First-principles data

gaseous MnCpF, name: (cyclopentadienyl)fluoromanganese / CCSD(T)//ωB97X-D3(BJ) (remark: not checked against measurements; spin-contaminated) / adiabatic ionization energy (AIE): 8.32 eV / electron affinity (vertical): 0.15 eV
gaseous La(OiPr)2, name: diisopropoxolanthanum / ωB97M-V//ωB97X-D3(BJ) (remark: not checked against measurements) / adiabatic ionization energy (AIE): 4.64 eV
gaseous MnCp(CO)2(NCMe), name: (acetonitrile)dicarbonyl(cyclopentadienyl)manganese / B2GP-PLYP-D3(BJ)//ωB97X-D3(BJ) (remark: not checked against measurements; the double hybrid and the other functionals disagree) / adiabatic ionization energy (AIE): 7.10 eV
gaseous SeCl(NMe2), name: chloro(dimethylamido)selenium / CCSD(T)//ωB97X-D3(BJ) (remark: not checked against measurements; the ion is at best metastable) / adiabatic ionization energy (AIE): 8.22 eV
gaseous GaMe2(nBu), name: butyldimethylgallium / CCSD(T)//ωB97X-D3(BJ) (remark: not checked against measurements) / adiabatic ionization energy (AIE): 8.09 eV
gaseous PMe2(tBu), name: (tert-butyl)dimethylphosphine / B2GP-PLYP-D3(BJ)//ωB97X-D3(BJ) (remark: not checked against measurements) / adiabatic ionization energy (AIE): 7.42 eV
gaseous WCl4(NEt2), name: tetrachloro(diethylamido)tungsten / ωB97M-V//ωB97X-D3(BJ) (remark: not checked against measurements) / adiabatic ionization energy (AIE): 7.83 eV
gaseous VCl3(NHtBu), name: (tert-butylamido)trichlorovanadium / PBE0-D3(BJ)//ωB97X-D3(BJ) (remark: not checked against measurements; the double hybrid and the other functionals disagree; the ion is at best metastable) / adiabatic ionization energy (AIE): 8.36 eV
gaseous ReBr5, name: rhenium pentabromide / ωB97M-V//ωB97X-D3(BJ) (remark: not checked against measurements) / adiabatic ionization energy (AIE): 9.18 eV / adiabatic electron affinity: 4.09 eV / anion vertical electron detachment energy (VEDE): 4.59 eV
gaseous GaH2(hmds), name: (bis(trimethylsilyl)amido)dihydridogallium / B2GP-PLYP-D3(BJ)//ωB97X-D3(BJ) (remark: not checked against measurements) / adiabatic ionization energy (AIE): 8.02 eV / adiabatic electron affinity: 0.36 eV / anion vertical electron detachment energy (VEDE): 1.43 eV
gaseous MnCp(CO)2(NH3), name: amminedicarbonyl(cyclopentadienyl)manganese / B2GP-PLYP-D3(BJ)//ωB97X-D3(BJ) (remark: not checked against measurements; the double hybrid and the other functionals disagree) / adiabatic ionization energy (AIE): 7.09 eV
gaseous V(NCO)4, name: tetrakis(isocyanato)vanadium / ωB97M-V//ωB97X-D3(BJ) (remark: not checked against measurements) / adiabatic ionization energy (AIE): 8.75 eV / electron affinity (vertical): 3.72 eV
gaseous Ni(OH)(hfac), name: (hexafluoroacetylacetonato)(hydroxo)nickel / PBE0-D3(BJ)//ωB97X-D3(BJ) (remark: not checked against measurements; a ground state's spin is unsure) / adiabatic ionization energy (AIE): 9.71 eV
gaseous In(OH)(Me-amd), name: (N,N'-dimethylacetamidinato)(hydroxo)indium / ωB97M-V//ωB97X-D3(BJ) (remark: not checked against measurements) / adiabatic ionization energy (AIE): 6.12 eV
gaseous Mo(CO)3(py), name: tricarbonyl(pyridine)molybdenum / ωB97M-V//ωB97X-D3(BJ) (remark: not checked against measurements) / adiabatic ionization energy (AIE): 6.55 eV
gaseous SiCl2(hmds), name: (bis(trimethylsilyl)amido)dichlorosilicon / ωB97M-V//ωB97X-D3(BJ) (remark: not checked against measurements) / adiabatic ionization potential with rearrangement of the cation: 5.40 eV